IrNdP (I4$_1$md, no. 109) | r2SCAN | D(E$_F$): 0.55 per eV per atom
Co$_2$Ni$_5$Pd$_2$ (C2/m, no. 12) | r2SCAN | Pd quadrupolar coupling constant C$_Q$ (absolute value): 15.1 MHz | maximum palladium nuclear quadrupole resonance (NQR) frequency: 4.28 MHz
AgAuIn$_2$ (Amm2, no. 38) | r2SCAN | lightness (L*): 92 | redness (a*): 0.00 | CIE 1976 b* coordinate: 0.00 | C* value in CIELAB color space: 0.00
AgInBi (Immm) | r2SCAN+rVV10 | band center ε_6s − E$_F$ of occupied Bi states: -10.78 eV | 6p orbital population per Bi atom (occupied states): 3.2 | band center ε_6p − E$_F$ of occupied Bi states: -2.75 eV
C$_{10}$H$_{17}$NO$_6$ (P2$_1$, no. 4) | HSE06 | calculated smallest direct gap: 6.34 eV | calculated fundamental gap including spin–orbit effects: 6.29 eV
Sc4IrZn2Al (R-3m) | r2SCAN | ε$_2$ at 0.5 eV excluding the intraband (Drude) term: 62 | ε$_2$ at 0.75 eV excluding the intraband (Drude) term: 34 | ε$_2$ at 1 eV excluding the intraband (Drude) term: 27 | ε$_2$ at 1.25 eV excluding the intraband (Drude) term: 25 | ε$_2$ at 1.5 eV excluding the intraband (Drude) term: 21 | ε$_2$ at 2 eV excluding the intraband (Drude) term: 20
Ni$_{12}$Pt$_2$Si$_7$ (P-6, no. 174) | r2SCAN | mean atomic volume: 11.3 Å³ per atom
K$_2$O$_5$Te$_2$ (P2$_1$/c, no. 14) | r2SCAN | calculated smallest direct gap: 3.97 eV | calculated fundamental gap including spin–orbit effects: 3.83 eV